Simulation summary

Compound	Space group	Case	Theory	Remark	Surface energy [J/m2]
Ru3Ni	P-6m2	(11-20) surface, 5.3 Å film	optB86b-vdW	doubtful: it includes the strain energy of another functional's geometry	3.49